Computed values

fluorine-covered α-cristobalite SiO2(101) at 4.9 F atoms/nm², etch step (*O)SiF3 + CHF3(g) → *OCHF2 + SiF4(g) (CHF3 breaking the last Si-O back bond; once the site has reacted with 2 HF), 1.63 nm² cell; HSE06-D3(BJ)//r²SCAN+rVV10; calculated band gap of the thin slab before the reaction step, including surface states 8.10 eV; E_HOMO (slab, before reaction, vs. vacuum) -10.12 eV; vacuum-aligned LUMO level of the starting slab -2.02 eV; calculated HOMO–LUMO gap of the thin slab at the transition state, including surface states 4.23 eV; calculated Eg (thin slab with surface states, after the step, any gaseous product desorbed) 8.13 eV; highest occupied energy level of the slab relative to vacuum after the reaction step and removal of any gaseous product -9.92 eV